First-principles data

At the r²SCAN on HSE06 geometries level, the Zr_Al-Cl_O associate in alpha-Al₂O₃ (space group R3̄c, #167) (charge 0, spin 1, about C1 symmetry, nucleus: O with 3 Al at 1.78 to 1.92 Å and 1 Zr at 2.11 Å, 2.11 Å from the atom with the most spin) (remark: the ground state is unsure; the sign means little, as η is near 1) shows a quadrupole coupling eQVzz/h of ¹⁷O of 2.22 MHz.
According to r²SCAN on HSE06 geometries, the Ti_Hf-Ba_Hf associate in baddeleyite-type HfO₂ (charge -1, spin 1/2, about C1 symmetry, nucleus: O with 3 Hf at 2.05 to 2.11 Å, 2.59 Å from the atom with the most spin) (remark: this charge is never the stable one) has a quadrupole coupling eQVzz/h of ¹⁷O of -0.53 MHz and a net spin on the atom (in its Voronoi cell) of 0.033 electrons.
At the r²SCAN on HSE06 geometries level, the N_O-Hf_Zr associate in m-ZrO₂ (charge 0, spin 1/2, on the O site with 3 Zr at a mean 2.09 Å, about C1 symmetry, nucleus: O with 1 Hf at 2.04 Å and 2 Zr at 2.08 to 2.16 Å, 2.82 Å from the atom with the most spin) (remark: this charge is never the stable one) shows a quadrupole coupling eQVzz/h of ¹⁷O of -0.73 MHz and a net spin on the atom (in its Voronoi cell) of 0.034 electrons.
According to r²SCAN on HSE06 geometries, the Oᵢ-W_Hf associate in ordered Hf₀.₅Zr₀.₅O₂ (space group Pc, #7) (polar orthorhombic phase, Hf and Zr in alternate (001) planes, charge -1, spin 1/2, about C1 symmetry, nucleus: O with 1 W at 1.85 Å and 2 Zr at 2.30 to 2.38 Å, part of the defect, 1.85 Å from the atom with the most spin) has a quadrupole coupling eQVzz/h of ¹⁷O of 3.41 MHz and a net spin on the atom (in its Voronoi cell) of -0.003 electrons.